| Crystal | Space group | Theory | Result |
|---|---|---|---|
| C29H35NO6 | P1 | r2SCAN+rVV10 | N 2p orbital occupancy per atom 3.3; centre of gravity of the occupied N 2p states with respect to the top of the valence band -5.43 eV |
| Zr2CuAs3 | P-4m2 | r2SCAN | As 4p orbital occupancy per atom 3.7; normalized first moment of the occupied As 4p projected density of states about E_F -2.92 eV |
| MgNiSn2 | Cmmm | r2SCAN | Ni 3d orbital occupancy per atom 9.0; normalized first moment of the occupied Ni 3d projected density of states about E_F -2.08 eV; Sn 5s orbital occupancy per atom 1.5; normalized first moment of the occupied Sn 5s projected density of states about E_F -7.76 eV; Sn 5p orbital occupancy per atom 2.9; normalized first moment of the occupied Sn 5p projected density of states about E_F -3.41 eV |
| SrPdBi3 | Pmn21 | r2SCAN+rVV10 | Pd 4d orbital occupancy per atom 9.4; normalized first moment of the occupied Pd 4d projected density of states about E_F -3.37 eV; Bi 6s orbital occupancy per atom 1.9; normalized first moment of the occupied Bi 6s projected density of states about E_F -11.12 eV; Bi 6p orbital occupancy per atom 3.5; normalized first moment of the occupied Bi 6p projected density of states about E_F -2.84 eV |
| YPd15Sb4 | P4/mmm | r2SCAN | Y 4d orbital occupancy per atom 2.0; normalized first moment of the occupied Y 4d projected density of states about E_F -3.09 eV; Pd 4d orbital occupancy per atom 9.4; normalized first moment of the occupied Pd 4d projected density of states about E_F -3.08 eV; Sb 5s orbital occupancy per atom 1.6; normalized first moment of the occupied Sb 5s projected density of states about E_F -10.12 eV |
| calcium chromate (CaCrO4) | Cmcm | r2SCAN | Cr 3d orbital occupancy per atom 3.9; centre of gravity of the occupied Cr 3d states with respect to the top of the valence band -3.76 eV; O 2p orbital occupancy per atom 4.8; centre of gravity of the occupied O 2p states with respect to the top of the valence band -2.13 eV |
| YNi2Zn10 | Fmmm | r2SCAN | Y 4d orbital occupancy per atom 2.9; normalized first moment of the occupied Y 4d projected density of states about E_F -2.32 eV; Ni 3d orbital occupancy per atom 9.0; normalized first moment of the occupied Ni 3d projected density of states about E_F -1.80 eV; Zn 3d orbital occupancy per atom 10; normalized first moment of the occupied Zn 3d projected density of states about E_F -7.60 eV |
| Ba5In3Ga2Sn | P-6m2 | r2SCAN | Ga 4s orbital occupancy per atom 1.4; normalized first moment of the occupied Ga 4s projected density of states about E_F -5.42 eV; Ga 4p orbital occupancy per atom 2.7; normalized first moment of the occupied Ga 4p projected density of states about E_F -1.67 eV; Sn 5s orbital occupancy per atom 1.7; normalized first moment of the occupied Sn 5s projected density of states about E_F -6.22 eV |
| Ag2Mg2TeO6 | C2/m | r2SCAN | Ag 4d orbital occupancy per atom 9.8; centre of gravity of the occupied Ag 4d states with respect to the top of the valence band -2.65 eV; Te 5s orbital occupancy per atom 0.7; centre of gravity of the occupied Te 5s states with respect to the top of the valence band -10.22 eV; Te 5p orbital occupancy per atom 1.2; centre of gravity of the occupied Te 5p states with respect to the top of the valence band -6.31 eV |
| Ca4MgAl3 | Pbcm | r2SCAN | Al 3p orbital occupancy per atom 3.2; normalized first moment of the occupied Al 3p projected density of states about E_F -1.60 eV |
| C15H21BrO2 | P21 | r2SCAN+rVV10 | Br 4p orbital occupancy per atom 5.0; centre of gravity of the occupied Br 4p states with respect to the top of the valence band -2.11 eV |
| Cu2PdTe2Se | C2/m | r2SCAN | Te 5p orbital occupancy per atom 4.3; normalized first moment of the occupied Te 5p projected density of states about E_F -3.22 eV; Se 4p orbital occupancy per atom 4.6; normalized first moment of the occupied Se 4p projected density of states about E_F -3.28 eV |